DFT results

Ge dangling bond bonded to two Si atoms and one Ge atom near the interface between SiO2 and fully relaxed Si0.25Ge0.75(001), 0.9 Å into the Si0.25Ge0.75 from interface 1, total charge +1, reaction: Ge-H + H on an anion → bare Ge + H2 by HISS (remark: one path at one site in one model; the same calculation in HSE06 missed its lab check) → transition-state energy relative to an isolated neutral dangling bond, gas-phase H2 and a hole at the valence-band maximum of Si0.25Ge0.75 0.75 eV, E_final − [E(isolated DB⁰) + E(H2, gas) + E(h⁺ at Si0.25Ge0.75 VBM)] 0.24 eV